Simulation summary

Within r²SCAN molecular dynamics, a knocked-on sulfur atom in tungsten disulfide (2H, PKA with 3 W neighbours, 150 atoms, T = 0 K, r2SCAN+rVV10 lattice, direction [-1 0.04 0.96 0.42], 4° from the closest bond vector, passing 0.2 Å from the W atom 2.4 Å ahead, one run with E_PKA = 17.2 eV) is found to have a ΔE_pot at 39.36 fs (relative to the pristine crystal) of 6.29 eV, a ΔE_pot at 58.39 fs (relative to the pristine crystal) of 11.25 eV, a ΔE_pot at 87.58 fs (relative to the pristine crystal) of 13.73 eV, a ΔE_pot at 135.36 fs (relative to the pristine crystal) of 14.59 eV, a ΔE_pot at 196.19 fs (relative to the pristine crystal) of 13.27 eV and a ΔE_pot at 297.05 fs (relative to the pristine crystal) of 13.27 eV. Within RPBE on r²SCAN geometries, a knocked-on silicon atom in disilicon dinitride oxide (sinoite-type, a > b > c, 3 N + 1 O coordinated site, 200 atoms, T = 0 K, PKA direction [0.4 -1 0.14], 32° off the closest bond, passing 0.5 Å from the Si atom 3.0 Å ahead, one run with a 56.3 eV recoil) (remark: not checked against measurements) is found to have a maximum potential energy along the trajectory relative to the perfect crystal of 40.60 eV. A recoiling O atom in InGaZnO4 (layered, Ga/Zn-ordered structure, axes b < a < c, bonded to 2 Ga and 2 Zn, 182-atom cell at 0 K, kicked about 3° off the line of one of its bonds, towards that neighbour, 3° from pointing at a bonded neighbour, 82° from the c axis, on a line that passes 0.1 Å from the Ga atom 1.9 Å ahead, one trajectory after a recoil of 35.7 eV) was studied in RPBE on r²SCAN geometries (remark: not checked against measurements; may be off, as a trajectory didn't conserve energy well), where its maximum potential energy along the trajectory relative to the perfect crystal equals 29.23 eV. A knocked-on aluminum atom in aluminum arsenide (F-43m, no. 216) (one 10.9 eV recoil event along [0.27 -0.77 1] in a 144-atom cell at 0 K, 4-fold coordinated by As, launched 48° from the vector to a bonded neighbour, initial line of flight passing 1.0 Å from the Al atom 3.9 Å ahead) was studied in PBEsol on r²SCAN geometries (remark: not checked against measurements), where its maximum potential energy along the trajectory relative to the perfect crystal equals 7.98 eV. A knocked-on fluorine atom in aluminum fluoride (α-AlF3, 2 Al neighbours, 176-atom supercell at 0 K, PKA ≈3° off a bond axis pointing towards that neighbour, 3° from the closest bond direction, 124° from c, impact parameter 0.1 Å with the Al atom 1.8 Å ahead, single trajectory at E_PKA = 56.3 eV) was studied in HSE06 on r²SCAN geometries (remark: not checked against measurements; the pseudopotentials are a few % off in the closest collision), where its maximum potential energy along the trajectory relative to the perfect crystal equals 38.32 eV. A knocked-on antimony atom in gallium antimonide (F-43m, no. 216) (PKA bonded to 4 Ga, 144-atom supercell, T = 0 K, recoil about 3° off [-1-1-1] and 3° from the direction to a bonded neighbor, impact parameter 0.1 Å with the Ga atom 2.6 Å ahead, single trajectory at a PKA energy of 8.29 eV) was studied in PBEsol on r²SCAN geometries (remark: not checked against measurements), where its maximum potential energy along the trajectory relative to the perfect crystal equals 5.54 eV. Within r²SCAN molecular dynamics, a knocked-on antimony atom in antimony telluride (tetradymite structure, 6-fold coordinated by Te, 140-atom supercell at 0 K, r2SCAN+rVV10 lattice constants, recoil ~3° from [10-10] and 42° from a bond direction, impact parameter 2.1 Å with the Te atom 2.4 Å ahead, single trajectory at 9.95 eV recoil energy) is found to have a ΔE_pot at 860.38 fs (relative to the pristine crystal) of 4.69 eV. A knocked-on antimony atom in aluminum antimonide (F-43m, no. 216) (PKA bonded to 4 Al, 144-atom supercell, T = 0 K, recoil about 3° off [-1-1-1] and 3° from the direction to a bonded neighbor, impact parameter 0.1 Å with the Al atom 2.7 Å ahead, single trajectory at a PKA energy of 10.9 eV) was studied in DFT-r2SCAN (remark: not checked against measurements), where its maximum potential energy along the trajectory relative to the perfect crystal equals 9.06 eV.